- tantalum carbide TaC in P6_3mc, started as P63mc (form 1): PBE density of states within about 0.4 eV of the Fermi energy 0.418 states/eV per atom
- titanium vanadium oxide TiVO4 in Pmmm, -1% biaxial strain in the (001) plane: r2SCAN density of states within about 0.4 eV of the Fermi energy 0.305 states/eV per atom, spin polarization ratio near the Fermi energy 99.52 %, largest single-site spin moment (m_max) 1.110 Bohr magnetons
- HfZr2SnSe8 in Cm, on the lattice of HfZr2SnS8: PBE+D3(BJ) density of states within about 0.4 eV of the Fermi energy 0.206 states/eV per atom
- ordered W0.5Mo0.5N in P3m1: revPBE density of states within about 0.4 eV of the Fermi energy 0.396 states/eV per atom